DFT results

ordered In₀.₂₅Ga₀.₅Al₀.₂₅As (Pm), uniaxially strained by +1.5% along [100] by PET-OMat-S (machine-learned potential) → E(ε) − E(0) 1.492 meV per atom, uniaxial normal stress (compression negative) 1.286 GPa
CoAl2SO8 (Cmmm), +1.6% biaxial strain in the (001) plane, other dimensions held by PET-OMat-S (machine-learned potential) → E(ε) − E(0) 5.403 meV per atom, average in-plane normal stress (+ tensile, − compressive) 5.958 GPa
Ti4InN2S (P-6m2), -1.2% biaxial strain in the (11-20) plane by PET-OMat-S (machine-learned potential) → E(ε) − E(0) 3.799 meV per atom, average in-plane normal stress (+ tensile, − compressive) -3.899 GPa
In₄Al₃NAs₆ (R3m), +1.5% (0001) biaxial strain by PBEsol → E(ε) − E(0) 4.326 meV per atom, average in-plane normal stress (+ tensile, − compressive) 1.939 GPa
chalcopyrite CdSiAs₂, -1.5% (100) biaxial strain by PET-OMat-S (machine-learned potential) → E(ε) − E(0) 2.947 meV per atom, average in-plane normal stress (+ tensile, − compressive) -1.311 GPa
Ti2Fe3Al (P4/mmm), +1% uniaxial strain along [001] by PET-OMat-S (machine-learned potential) → E(ε) − E(0) 1.149 meV per atom, uniaxial normal stress (compression negative) 2.842 GPa
ordered In₀.₁₂₅Ga₀.₈₇₅Te₀.₂₅Se₀.₇₅ (P3m1), +1.6% (0001) biaxial strain by r²SCAN+D3(BJ) → E(ε) − E(0) 4.159 meV per atom, average in-plane normal stress (+ tensile, − compressive) 1.642 GPa
HfZr3N4 (C2/m), -1.5% uniaxial strain along [100] by SevenNet-l3i5 (machine-learned potential) → E(ε) − E(0) 2.185 meV per atom, uniaxial normal stress (compression negative) -3.836 GPa
C₂₄H₁₈N₆ (P1̄), +2.4% (010) biaxial strain by PET-OMat-S+D3(BJ) (machine-learned potential) → E(ε) − E(0) 0.721 meV per atom, average in-plane normal stress (+ tensile, − compressive) 0.265 GPa
Ti₂SnPtS₈ (P3m1), -2.4% (0001) biaxial strain by rev-vdW-DF2 → E(ε) − E(0) 12.86 meV per atom, average in-plane normal stress (+ tensile, − compressive) -4.366 GPa
ordered Sn₀.₈Ge₀.₂Te (I4/mmm), uniaxially strained by -1.5% along [001] by PBEsol → E(ε) − E(0) 3.190 meV per atom, uniaxial normal stress (compression negative) -2.267 GPa
SiSSe (P2₁/c), +2% strain along the [001] axis, no transverse cell relaxation by LDA → E(ε) − E(0) 1.483 meV per atom, uniaxial normal stress (compression negative) 1.277 GPa
hcp Al, under +3.6% shear between [0001] and [112̄0] by MEAM (force field) → E(ε) − E(0) 1.808 meV per atom, shearing stress 0.964 GPa
HfSnPt₂Se₈ (P2/m), (001) biaxial strain, ε∥ = +1.5%, ε⊥ = 0 by rev-vdW-DF2 → E(ε) − E(0) 4.509 meV per atom, average in-plane normal stress (+ tensile, − compressive) 2.074 GPa
Ni2CuSn4 (R-3m), +2% biaxial strain in the (0001) plane by PET-OMAD-S (machine-learned potential) → E(ε) − E(0) 6.506 meV per atom, average in-plane normal stress (+ tensile, − compressive) 2.776 GPa
K₂N₂Cl (C2/m), uniaxially strained by +2.25% along [100] by PET-OMAD-S (machine-learned potential) → E(ε) − E(0) 0.658 meV per atom, uniaxial normal stress (compression negative) 0.396 GPa
NpPd₂Si₂ (I4/mmm), +2.4% (110) biaxial strain by CHGNet 0.3.0 (machine-learned potential) (remark: not the ground state) → E(ε) − E(0) 7.916 meV per atom, average in-plane normal stress (+ tensile, − compressive) 3.301 GPa
BaCuSO (Pmmm), +0.75% uniaxial strain along [001] by MACE-MPA-0 (machine-learned potential) → E(ε) − E(0) 0.201 meV per atom, uniaxial normal stress (compression negative) 0.414 GPa
cotunnite HfO₂ (Pnma), +3% (001) biaxial strain by SevenNet-0 (machine-learned potential) → E(ε) − E(0) 19.11 meV per atom, average in-plane normal stress (+ tensile, − compressive) 9.585 GPa
In₃Ga₂AlP₆ (Pm), under +2.25% shear between [010] and [100] by PET-OMat-S (machine-learned potential) → E(ε) − E(0) 1.857 meV per atom, shearing stress 1.129 GPa
Hf₃Si₃N₈ (R3), +4.5% (0001) biaxial strain by PBEsol → E(ε) − E(0) 36.40 meV per atom, average in-plane normal stress (+ tensile, − compressive) 9.514 GPa
V₅Pd (P4/mmm), (001) biaxial strain, ε∥ = +1.6%, ε⊥ = 0 by MEAM (force field) → E(ε) − E(0) 8.132 meV per atom, average in-plane normal stress (+ tensile, − compressive) 5.556 GPa
TaNbRu2Cu4 (Pmm2), +2% uniaxial strain along [001], other dimensions held by PET-OMAD-S (machine-learned potential) → E(ε) − E(0) 4.241 meV per atom, uniaxial normal stress (compression negative) 4.922 GPa
LaFeCuAl5 (Imm2), +2.25% shear strain between [001] and [010] by MACE-MPA-0 (machine-learned potential) → E(ε) − E(0) 1.290 meV per atom, shearing stress 1.050 GPa